Computed values

When AgF₃ (silver fluoride) (C2/c) is calculated with r2SCAN meta-GGA, the crystal density is 4.74 g cm⁻³, the ΔE vs. competing phases is 19 meV atom⁻¹ and the cohesive energy (E_coh) is 2.52 eV atom⁻¹.